r2SCAN meta-GGA run on SrSc2S4 in I422, cell parameters taken from SrAl2S4 finished: effective mass of electrons = 0.89 m0
GGA-PBEsol run on Pb4ZnS4Se in R3m finished: effective mass of electrons = 0.77 m0
rVV10 run on CGa4Cl6O in R3m, pressurized to 1 GPa (remark: doubtful) finished: effective mass of electrons = 1.40 m0
GGA-PBEsol run on alpha-Al4SiC4 finished: effective mass of electrons = 0.32 m0
r2SCAN+D3(BJ) run on C4H5NO4S in P-1, +2% biaxial strain in the (100) plane, other dimensions held (remark: doubtful) finished: effective mass of electrons = 3.16 m0
r2SCAN meta-GGA run on kyanite (Al2SiO5), ε = +3% along [010], all other strain components zero finished: effective mass of electrons = 0.41 m0
HSE06 hybrid DFT run on orthoenstatite-type magnesium metagermanate finished: effective mass of electrons = 0.39 m0
GGA-PBEsol run on ordered Mg0.25Cd0.75S in R3m finished: effective mass of electrons = 0.15 m0
r2SCAN+D3(BJ)-ATM run on C18H18Br2N2O2 in P-1, pressurized to 2 GPa (remark: doubtful) finished: effective mass of electrons = 2.92 m0
rVV10 run on C8H26Al2N4 in P-1 (remark: doubtful: the cell isn't fully relaxed) finished: effective mass of electrons = 1.15 m0
DFT-LDA run on WAlO4 in C2/m, biaxial ε_∥ = +1%, (100) plane (remark: doubtful) finished: effective mass of electrons = 3.32 m0
HSE06 hybrid DFT run on Ba2CdO3 in I4/mmm, on the lattice of Sr2CdO3 finished: effective mass of electrons = 0.58 m0
HSE06+D3 run on C18H16O4S2 in P2_1/c finished: effective mass of electrons = 7.10 m0
r2SCAN+D3(BJ) run on C4H9NO4Se in Pc, at 4 GPa finished: effective mass of electrons = 1.91 m0
r2SCAN+D3(BJ) run on C3H3BrN2O3 in P21/m, -0.5% biaxial strain in the (001) plane finished: effective mass of electrons = 4.29 m0
mBJ run on Pb2OPo in P4/nmm finished: effective mass of electrons = 0.46 m0